Formula, Symmetry, System, Theory, Remark, Average electron effective mass [m_0]
PtZrS₄, No. 13, under an applied pressure of 1 GPa, r2SCAN+D3(BJ)-ATM, -, 1.02
HgCdS₂, No. 8, -, DFT-PBEsol, doubtful: the gap is so narrow that the bands may be inverted, 0.04
KH₂PO₃S, No. 8, -0.5% (010) biaxial strain, optB88-vdW, -, 0.46
Cd3Be3SSe5, P3m1, -1.5% biaxial strain in the (0001) plane, DFT-PBE, -, 0.15
Al₂SbAs, No. 115, -, PW91, -, 0.11
TiHfPb₂O₆, No. 160, +1.5% (112̄0) biaxial strain, DFT-PBEsol, -, 1.04
ZrHfSi₂O₈, No. 25, lattice parameters set to HfZrTi₂O₈ values, DFT (LDA), -, 0.29
GaInS₂, No. 187, +1% (0001) biaxial strain, PBE+D3(BJ), -, 0.15